Simulation summary

| formula | space group | case | method | remark | result | experiment |
|---|---|---|---|---|---|---|
| ScCoAl5 | P4/mmm | neutral Al-on-Sc antisite, 28-atom cell | rMS-RPBEl | - | density of states within about 0.4 eV of the Fermi energy 0.394 states/eV per atom | - |
| orthorhombic Ni2GeSi(010) slab | Pmc21, No. 26 | film 5.6 angstroms in thickness | PBEsol | - | workfunction 4.4 eV | - |
| rhombohedral BiFeO3 | R-3c, No. 167 | - | WC | - | total magnetic moment per atom 0.8 μB per atom | BiFeO3 (perovskite): saturation moment per atom 0.01 μB (in a saturating field, 5 K, weak ferromagnetism of canted antiferromagnet, epitaxial film, SQUID magnetometry) |
| Ti5WRu6 | - | (001)-oriented slab, slab thickness ca. 13 Å, Miller indices {110} in the underlying cubic lattice, Al substitution at the outermost Ru positions | PBEsol | - | average distance from each atom to its closest neighbor 2.612 angstrom; out-of-plane distance between the outermost atoms 11.43 angstrom; first-neighbor distance from a substitutional site to the film's host atoms 2.672 angstrom | - |
| triclinic ZrS2Br2 | P-1, No. 2 | nanosheet, 2 ML | HSE06+D3(BJ) | - | calculated smallest valence-to-conduction band gap at the same k-point 2.430 eV; reciprocal of the direction-averaged inverse hole effective mass 2.837 m_0 | - |
| RhTeS2 | R-3m | (11-20) surface, 3.5 Å film | GAM | - | workfunction 5.0 eV | - |
| tetragonal YRhInGa4 | P4/mmm, No. 123 | Sn dopant on a Ga site, site fraction 1/16 | SCAN+rVV10 | - | density of states within about 0.4 eV of the Fermi energy 0.294 states/eV per atom | - |
| Cu2ZrS3 | - | nanosheet | mTASK | - | VBM depth below vacuum 5.2 eV | - |
| RuCo3Ge3Si | R3 | neutral Ge-on-Ru antisite, 32-atom cell | r2SCAN | - | density of states within about 0.4 eV of the Fermi energy 0.432 states/eV per atom; spin polarisation near the Fermi level -11.44 %; M_tot per cell 1.168 μB; maximum local spin moment 0.414 μB | - |
| monoclinic Ni2VPO7 | Cm, No. 8 | neutral vacancy on the Ni sublattice, simulation box of 33 atoms | HSE06 | - | calculated largest gap near EF 1.925 eV; calculated highest occupied to lowest unoccupied eigenvalue gap 1.925 eV; M_tot per cell 8 μB; maximum local spin moment 1.774 μB | - |
| orthorhombic La2Pd4AuSb3 | C222, No. 21 | - | MS0 | - | density of states within about 0.4 eV of the Fermi energy 0.427 states/eV per atom | - |
| tetragonal PbTiO3 | P4mm, No. 99 | - | LDA | - | calculated largest gap near EF 1.673 eV; calculated highest occupied to lowest unoccupied eigenvalue gap 1.673 eV | - |
| orthorhombic Co2NiAgAl4 | Cmmm, No. 65 | - | PET-OMat-S (machine-learned potential) | - | Hill shear modulus 65.67 GPa; Young's modulus (Voigt–Reuss–Hill average) 171.1 GPa; νH 0.302; vL (polycrystal) 6.064 km/s; isotropic aggregate VS 3.227 km/s; elastic-constant Debye temperature TD 457.6 K | - |
| cubic NbW2Mo(110) slab | F-43m, No. 216 | film 9.0 angstroms in thickness | PBEsol | doubtful | density of states within about 0.2 eV of the Fermi energy 0.681 states/eV per atom | - |
| CuIrS2 | P2/m | (100) surface, 17.7 Å film | PBEsol | doubtful: the gap is so narrow that the bands may be crossed or inverted | calculated smallest valence-to-conduction band gap at the same k-point 0.315 eV | - |
| GaB2N3 | Amm2 | - | rev-vdW-DF2 | - | V/N 10 A^3/atom | - |
| L12 Ni3Ge | Pm-3m | In substituting for Ge, 1 in 8 | PBEsol+DMFT | - | largest lasting magnetic moment of any d shell in the paramagnetic regime 0.103 μB; largest instantaneous d-shell moment m_inst 1.006 μB | - |
| tetragonal MgPt2In | P4/mmm, No. 123 | Zn dopant on an In site, site fraction 1/8 | r2SCAN+SOC | - | substitutional energy -0.2 eV | - |
| trigonal AlNbCN(11-20) slab | P3m1, No. 156 | film 6.4 angstroms in thickness | HSE06 | - | conduction band minimum below the vacuum level 3.4 eV | - |
| cubic Zr3Ag | Pm-3n, No. 223 | Pd dopant on an Ag site, 12.5% Pd doping | HSE12s | - | density of states within about 0.4 eV of the Fermi energy 0.899 states/eV per atom | - |
| tetragonal Ta4RhCo | P4/mcc, No. 124 | Al dopant on a Co site, site fraction 1/4 | MS-PBEl | - | density of states within about 0.4 eV of the Fermi energy 0.869 states/eV per atom | - |
| orthorhombic Mn5Fe2Ni3(110) slab | Cmmm, No. 65 | film 6.9 angstroms in thickness | PBEsol | doubtful | calculated E_gap 0.0 eV | - |
| orthorhombic Ta5Co(010) slab | Cmmm, No. 65 | film 13.3 angstroms in thickness | PBEsol | - | density of states within about 0.2 eV of the Fermi energy 1.047 states/eV per atom | - |
| orthorhombic TaRuB | Pmma, No. 51 | neutral vacancy on the Ru sublattice (3-fold site), 36 atoms per supercell, pure elements as reference | r2SCAN+SOC | doubtful: it includes the strain energy of another functional's geometry | defect formation energy 2.5 eV | - |